{"compound": "HfO2(001) (monoclinic, hydroxylated, bridging OH at 7.6 nm⁻²)", "system": "surface O atom (bonded to H and 2 Hf; donating an H bond to O; 0.7 Å below the surface's top heavy atom; one of 4 alike)", "method": "r²SCAN on r²SCAN+rVV10 geometries", "net Bader charge of the oxygen atom in the ground state [e]": -1.36, "final-state partial charge on O from Bader analysis, including the charge of the core hole [e]": -0.83}
{"compound": "amorphous Al2O3 with 7.2 OH groups/nm²", "system": "O atom (bonded to C, and to Al of the surface) of intact adsorbed HCHO, coverage 0.90 per nm²", "method": "r²SCAN on r²SCAN+rVV10 geometries", "remark": "one small patch, and a learned potential made the glass; the surface is metastable, as it has a lower form; at best metastable, as a reacted form is lower; less sure, as electrons probably drifted into a level that the hole pulls down", "final-state partial charge on O from Bader analysis, including the charge of the core hole [e]": -0.72, "Bader electron gain ΔN of the adsorbate in response to core ionization (overestimates the transferred charge)": 0.47}
{"compound": "monoclinic zirconium oxide", "space_group": "P21/c", "system": "complex of a C substitutional on O and a Mg substitutional on Zr, charge +2, on the O site with 3 Zr at 2.05 to 2.16 Å", "method": "r2SCAN", "Bader charge on a single O atom at 4.0 Å from the defect centre [e]": -1.31, "Bader charge on a single Zr atom at 4.1 Å from the defect centre [e]": 2.66, "Bader charge on a single O atom at 4.1 Å from the defect centre [e]": -1.35}
{"compound": "bare Cu(111)", "system": "O atom (bonded to Mo) of intact adsorbed MoOCl4, coverage 1.14 per nm²", "method": "r²SCAN on r²SCAN+rVV10 geometries", "remark": "at best metastable, as a reacted form is lower; a charge-transfer final state, so the main line may lie higher", "final-state partial charge on O from Bader analysis, including the charge of the core hole [e]": -0.54, "Bader electron gain ΔN of the adsorbate in response to core ionization (overestimates the transferred charge)": 0.87}
{"compound": "amorphous SiO2 with 4.1 OH groups/nm²", "system": "surface O atom (bonded to Si, and to Si of the adsorbate; 0.4 Å below the adsorbate-free surface's top heavy atom) beside the adsorbed product of the step O-H* + Si2H6 → O-SiH3* + SiH4, coverage 0.69 per nm²", "method": "r²SCAN on r²SCAN+rVV10 geometries", "remark": "one small patch, and a learned potential made the glass; the surface is metastable, as it has a lower form; the product may have lower forms", "net Bader charge of the oxygen atom in the ground state [e]": -1.63, "final-state partial charge on O from Bader analysis, including the charge of the core hole [e]": -0.90}
{"compound": "bare bixbyite Y2O3(111)", "system": "surface O atom (bonded to H and 3 Y; 0.2 Å above the adsorbate-free surface's top heavy atom) beside reacted acetic acid (split into C2H3O2 (on Y) and H (on O)), coverage 0.52 per nm²", "method": "r²SCAN on r²SCAN+rVV10 geometries", "remark": "other products may be lower", "net Bader charge of the oxygen atom in the ground state [e]": -1.42, "final-state partial charge on O from Bader analysis, including the charge of the core hole [e]": -0.89}
{"compound": "wurtzite ZnO", "space_group": "P63mc", "system": "Cd on Zn's site, charge 0, atom: O with 3 Zn at 1.95 to 1.96 Å and 1 Cd at 2.16 Å, 2.2 Å from the defect", "method": "r2SCAN", "net Bader charge on O in the ground state [e]": -1.25, "Δq_Bader(O) relative to the pristine bulk [e]": 0.02}
{"compound": "monoclinic HfO2(001) film with TaN(001) top and bottom electrodes", "system": "O atom (bonded to 2 Hf at 2.05 to 2.12 Å and 2 Ta at 2.27 to 2.49 Å; 1.8 Å into the monoclinic HfO2(001) from the electrode's outer plane) in a stack", "method": "r2SCAN", "remark": "one small model of the interface; the stack has a lower, rebuilt form", "ground-state net Bader charge on the oxygen atom [e]": -1.37, "occupancy gain of the atom carrying the core hole (states within about ±1 eV of EF)": 0.01}
{"compound": "NiSi(010) (clean surface, Pnma indexing, b = shortest axis)", "system": "O atom (bonded to C, and to Si of the surface) of intact adsorbed acetone, coverage 0.89 per nm²", "method": "r²SCAN on r²SCAN+rVV10 geometries", "remark": "the thin slab distorts; the surface is metastable, as it has a lower form", "net Bader charge of the oxygen atom in the ground state [e]": -1.36, "final-state partial charge on O from Bader analysis, including the charge of the core hole [e]": -0.83, "Bader electron gain ΔN of the adsorbate in response to core ionization (overestimates the transferred charge)": 0.44}
{"compound": "amorphous InGaZnO4 with 6.9 OH per nm²", "system": "surface O atom (bonded to Zn and Ga, and to Ga of the adsorbate; 0.6 Å below the adsorbate-free surface's top heavy atom) beside the adsorbed product of the step O-GaMe2* + H2O → O-GaMe(OH)* + CH4 (earlier: GaMe3 binds at O-H and loses Me as CH4), coverage 0.86 per nm²", "method": "r²SCAN on r²SCAN+rVV10 geometries", "remark": "one small patch, and a learned potential made the glass; the surface is metastable, as it has a lower form; the product may have lower forms", "net Bader charge of the oxygen atom in the ground state [e]": -1.28, "final-state partial charge on O from Bader analysis, including the charge of the core hole [e]": -0.78}
{"compound": "rutile SnO2", "space_group": "P42/mnm", "system": "Sb on Sn's site next to a vacancy of Sn, charge -3, atom: O with 1 Sb at 1.89 Å and 1 Sn at 1.97 Å, 1.9 Å from the defect", "method": "r2SCAN", "net Bader charge on O in the ground state [e]": -1.24, "Δq_Bader(O) relative to the pristine bulk [e]": 0.05}
{"compound": "Ru(0001), with a full layer of H in fcc hollows", "system": "O atom (in HO4Ru; bonded to Ru; one of 2 alike) of reacted RuO4 (turned into HO4Ru (with H from the slab, on Ru)), coverage 0.99 per nm²", "method": "r²SCAN on r²SCAN+rVV10 geometries", "remark": "other products may be lower", "net Bader charge of the oxygen atom in the ground state [e]": -0.63, "final-state partial charge on O from Bader analysis, including the charge of the core hole [e]": -0.53, "Bader electron gain ΔN of the adsorbate in response to core ionization (overestimates the transferred charge)": 0.93}